At the DFT (PBEsol) level, SnCd3Se2Te2 (space group #12) (under biaxial strain of +1% in the (001) plane) shows a density of states within about 0.2 eV of the Fermi level of 0.131 states/eV per atom, an energy relative to the unstrained cell of 1.416 meV/atom and a mean in-plane stress, positive in tension of 0.976 GPa.

When Si (Fd-3m) is measured, the smallest direct gap is 3.4 eV (298 K, at Γ). According to HSEsol, diamond cubic elemental silicon (space group #227) has a calculated smallest direct gap of 3.309 eV.